{"formula": "MgCdZn2O4", "sg": "Cm", "xc": "SevenNet-0 (machine-learned potential)", "volume [Å³ per atom]": 13.4}
{"formula": "zinc-blende gallium bismuthide", "xc": "PW91", "density of states within about 0.2 eV of the Fermi level [states/eV per atom]": 0.093}